DFT results

| Formula | Symmetry | System | Theory | Result |
|---|---|---|---|---|
| Cd3B2O6 | P-1, #2 | - | r2SCAN+D3(BJ) | theoretical maximum gap around the Fermi energy 2.190 eV; theoretical energy gap between occupied and unoccupied states 2.190 eV |
| Ti2Si2MoC5 | R3m | - | mBEEF | DOS near EF (about ±0.4 eV) 0.323 states/eV per atom |
| Co2Pd3 | R-3m | - | SevenNet-l3i5 (machine-learned potential) | GH 60.56 GPa; Young's modulus (Voigt–Reuss–Hill average) 161.1 GPa; C11 282.0 GPa; C12 132.1 GPa; C13 91.19 GPa; C33 240.7 GPa |
| MnPd2O6 | P-31m, #162 | isolated sheet, 1 layer thick | rVV10 | conduction-band effective mass 1.09 m_e |
| PtCu8 | I4/mmm, #139 | (001) facet, 7.3 Å slab | MEAM (force field) | specific surface energy 1.50 J m⁻² |
| IrPtNi2Al4 | I4mm | - | DFT (PBEsol) | theoretical energy gap 0.00 eV |
| ordered ZrSe0.5Te1.5 | P-3m1, #164 | - | r2SCAN+D3(BJ) | formation energy from the elements -1.18 eV/atom |
| cubic Laves phase NbCr2 | - | - | HSE06 hybrid DFT | DOS near EF (about ±0.4 eV) 0.666 states/eV per atom |